{"compound": "CaGd4ON4", "space_group": "I4/m, no. 87", "method": "HSE06 hybrid DFT", "calculated Eg [eV]": 0.7}
{"compound": "Ag2ZnSiSe2S2", "space_group": "C2, no. 5", "system": "element: Zn", "method": "r²SCAN, harmonic", "minimum optical phonon frequency at q = 0 (r2SCAN, imaginary given as negative) [cm-1]": 44, "maximum Γ-point phonon frequency ω_max (r²SCAN, no non-analytic term correction) [cm-1]": 492, "lowest cell-doubling phonon frequency (r2SCAN, negative if imaginary) [cm-1]": 19, "frequency of the most unstable phonon mode from r2SCAN (negative, or 0 if all modes are stable) [cm-1]": 0, "maximum phonon wavenumber at the r2SCAN level [cm-1]": 516, "r²SCAN mean phonon frequency [cm-1]": 184}